DFT results

antifluorite CMg2, (111) surface, 15.7 Å thick layer
functional: SCAN
computed minimum vertical band gap: 1.040 eV